Computed values

| compound | symmetry | case | method | lowest optical phonon at Γ (negative if imaginary) by PBEsol [cm⁻¹] | highest phonon at Γ without the LO shift by PBEsol [cm⁻¹] | lowest phonon among the waves that double the cell (negative if imaginary) by PBEsol [cm⁻¹] | most imaginary phonon (negative, or 0 if there is none) by PBEsol [cm⁻¹] | top of the phonon spectrum by PBEsol [cm⁻¹] | mean phonon frequency by PBEsol [cm⁻¹] |
|---|---|---|---|---|---|---|---|---|---|
| AuLaOSe | Cmme | - | PBEsol, harmonic | 34 | 420 | 21 | 0 | 508 | 176 |
| MnO6Pt3 | Cmmm | - | PBEsol, harmonic | 105 | 709 | 48 | 0 | 743 | 372 |
| AgRbSe | P4/nmm | element: Ag | PBEsol, harmonic | 33 | 137 | 20 | 0 | 149 | 85 |
| CaSSeSr | P4mm | - | PBEsol, harmonic | 55 | 272 | 33 | 0 | 305 | 150 |